Calculated properties

Q: What does DFT-r2SCAN give for TaMoFe in No. 129?
A: The formation energy per atom is -0.08 eV atom⁻¹.

Q: What does DFT-r2SCAN give for FeCo4Ga in C2/m?
A: The mean Bader atomic volume of iron is 10.8 Å³, the mean Bader atomic volume of cobalt is 11.5 Å³ and the mean Bader atomic volume of gallium is 12.1 Å³.

Task: estimate the r²SCAN+rVV10 shifted to the HSE06 gap result for Ba3Al2S6 in No. 15.
Answer: direct absorption edge (α = 1 μm⁻¹) 4.28 eV, calculated E_onset − Eg 0.26 eV, direct absorption edge (α = 10 μm⁻¹) 4.69 eV, direct-transition absorption coefficient α(589 nm) 0.00 per μm and ideal solar cell efficiency for a 0.5 μm thick absorber with direct absorption only 0.0 %

Task: estimate the DFT-r2SCAN result for VCo3Pt12 in P4/mmm.
Answer: average Bader charge of V 1.43 e, average Bader charge of Co 0.78 e and average Bader charge of Pt -0.31 e

Task: estimate the r²SCAN+rVV10 result for Hg11Ga4As4Br16 in No. 12.
Answer: first-neighbor distance r(Ga–Br) 2.30 Å, first-neighbor distance r(Hg–As) 2.47 Å and nearest-neighbour Hg–Hg distance 2.59 Å

Q: What does DFT-HSE06 give for Rb2AuBi in No. 63?
A: The calculated direct gap Eg^dir is 1.49 eV, the calculated band gap in the presence of spin-orbit coupling is 1.41 eV and the calculated minimum direct band gap with spin-orbit coupling is 1.52 eV.

Q: What does DFT-r2SCAN give for La5Ir2Ge5 in C2/m?
A: The resistivity–mean free path product along the worst axis is 48.6 ×10⁻¹⁶ Ω m².

Q: What does DFT-r2SCAN give for VIrGa in No. 63?
A: The mean Bader atomic volume of vanadium is 10.1 Å³, the mean Bader atomic volume of iridium is 19.6 Å³ and the mean Bader atomic volume of gallium is 11.8 Å³.